At the r2SCAN meta-GGA level, Ag2 La2 O2 S1 Se1 in P4mm (remark: signs depend on the cell's orientation) shows a piezoelectric stress coefficient (e15) of 0.20 C/m², a piezoelectric stress coefficient (e31) of 0.06 C/m² and a piezoelectric stress coefficient (e33) of 0.06 C/m².